Calculated properties

| Crystal | Symmetry | Case | Method | Remark | Energy of formation [eV] |
|---|---|---|---|---|---|
| ilmenite SnCdO3 | R-3 | neutral O vacancy, 30-atom cell, from the pure elements | DFT (LDA) | doubtful: it includes the strain energy of another functional's geometry | 4.10 |
| AlAs | - | neutral Al vacancy, 32-atom cell, As-rich | DFT-PBE | - | 3.10 |